Q: What does r2SCAN+rVV10 with HSE06 band edges give for a CrN (100)/NbBO4 (100) junction?
A: The valence offset (film less substrate) is 2.74 eV and the conduction offset (film less substrate) is 0.0598 eV.

Task: estimate the r2SCAN+rVV10 result for RbSmO2 (10-14) covered by CuGaSe2 (110).
Answer: work of separation 0.669 J/m², shortest distance across 1.82 Å and interface dipole 2.05 eV

Q: What does r2SCAN+rVV10 with HSE06 band edges give for BiOCl/PtSTe bilayer?
A: The electron barrier from the lower sheet into the upper is -0.926 eV.

Task: estimate the r2SCAN+rVV10 with HSE06 band edges result for the YB6 (111)/BaTe (100) interface (remark: this method failed a lab check: a barrier's change between two metals on one substrate).
Answer: electron barrier 0.720 eV and hole barrier 1.32 eV